Simulation summary

A surface N atom (bonded to 5 Ti, and to Si of the adsorbate; 0.1 Å above the adsorbate-free surface's top heavy atom) beside intact adsorbed SiH2Cl2 on bare, unpassivated (100) TiN (coverage 0.86 per nm²) was studied in r2SCAN+rVV10 (remark: at best metastable, as a reacted form is lower), where its distance from N to its nearest bonded Ti neighbour equals 2.17 angstrom, its longest N–Ti bond length equals 2.25 angstrom and its bond length between surface N and adsorbate Si equals 1.73 angstrom.